Simulation summary

We ran r²SCAN+U on Rb2Np3RuO12 (P-1) and found that its magnitude of CQ(Ru) is 90.6 MHz and its maximum ruthenium nuclear quadrupole resonance (NQR) frequency is 27.0 MHz.
When BaCu2O10SrY4 (Pmc21, orthorhombic) is calculated with r²SCAN+U, the magnitude of CQ(Sr) is 48.7 MHz and the maximum strontium nuclear quadrupole resonance (NQR) frequency is 7.87 MHz.
When B2GaNi5 (Immm, orthorhombic) is calculated with r²SCAN, the magnitude of CQ(B) is 0.307 MHz and the maximum boron nuclear quadrupole resonance (NQR) frequency is 0.155 MHz.
We ran r²SCAN on Ba3C3CoN3 (P63/m, hexagonal) and found that its magnitude of CQ(Co) is 15.2 MHz, its maximum cobalt nuclear quadrupole resonance (NQR) frequency is 3.26 MHz, its EFG tensor eigenvalue Vzz for C is -5.38 ×10²¹ V/m², its η of the EFG at C is 0.20, its EFG tensor eigenvalue Vzz for N is -3.63 ×10²¹ V/m² and its η of the EFG at N is 0.94.
When CaPd5As2 (Immm) is calculated with r²SCAN, the magnitude of CQ(As) is 66.4 MHz and the maximum arsenic nuclear quadrupole resonance (NQR) frequency is 35.2 MHz.
We ran r²SCAN+rVV10 on BaIn2Se2Te2 (Cccm, orthorhombic) and found that its magnitude of CQ(In) is 96.6 MHz, its maximum indium nuclear quadrupole resonance (NQR) frequency is 16.0 MHz, its EFG tensor eigenvalue Vzz for Te is -35.6 ×10²¹ V/m², its η of the EFG at Te is 0.45, its EFG tensor eigenvalue Vzz for Se is -22.1 ×10²¹ V/m² and its η of the EFG at Se is 0.36.
We ran r²SCAN on NbNi6Sb (Pmm2, orthorhombic) and found that its magnitude of CQ(Sb) is 19.7 MHz and its maximum antimony nuclear quadrupole resonance (NQR) frequency is 5.78 MHz.
We ran r²SCAN on AlHf2Mn (P4/mmm, tetragonal) and found that its magnitude of CQ(Mn) is 15.1 MHz, its maximum manganese nuclear quadrupole resonance (NQR) frequency is 4.53 MHz, its EFG tensor eigenvalue Vzz for Al is -0.29 ×10²¹ V/m², its η of the EFG at Al is 0.00, its magnitude of CQ(Al) is 1.03 MHz and its maximum aluminum nuclear quadrupole resonance (NQR) frequency is 0.308 MHz.
When O6PdRuSr (P312, trigonal) is calculated with r²SCAN, the magnitude of CQ(Ru) is 70.4 MHz, the maximum ruthenium nuclear quadrupole resonance (NQR) frequency is 19.4 MHz, the EFG tensor eigenvalue Vzz for O is -8.20 ×10²¹ V/m², the η of the EFG at O is 0.81, the magnitude of CQ(O) is 5.08 MHz and the maximum oxygen nuclear quadrupole resonance (NQR) frequency is 1.39 MHz.
We ran r²SCAN+rVV10 on F2MoO2 (Cmcm, orthorhombic) and found that its magnitude of CQ(O) is 1.42 MHz, its maximum oxygen nuclear quadrupole resonance (NQR) frequency is 0.422 MHz, its EFG tensor eigenvalue Vzz for F is 9.49 ×10²¹ V/m² and its η of the EFG at F is 0.04.
We ran r²SCAN on ScHfAs2 (R-3m) and found that its magnitude of CQ(Hf) is 233 MHz, its maximum hafnium nuclear quadrupole resonance (NQR) frequency is 49.9 MHz, its EFG tensor eigenvalue Vzz for As is -0.25 ×10²¹ V/m², its η of the EFG at As is 0.00, its magnitude of CQ(As) is 1.85 MHz and its maximum arsenic nuclear quadrupole resonance (NQR) frequency is 0.927 MHz.
When LaN2OTa (P21/c, monoclinic) is calculated with r²SCAN, the magnitude of CQ(Ta) is 1338 MHz, the maximum tantalum nuclear quadrupole resonance (NQR) frequency is 287 MHz, the EFG tensor eigenvalue Vzz for O is 2.10 ×10²¹ V/m², the η of the EFG at O is 0.58, the magnitude of CQ(O) is 1.30 MHz and the maximum oxygen nuclear quadrupole resonance (NQR) frequency is 0.368 MHz.